{"compound": "orthorhombic Ag2 S3 (010)", "space_group": "Fdd2", "system": "12.3 Å thick", "method": "r²SCAN", "electron affinity (EA) [eV]": 3.85}
{"compound": "MgI2", "space_group": "P3m1", "system": "sheet, 2 layers", "method": "rVV10", "CBM effective mass [mₑ]": 0.41}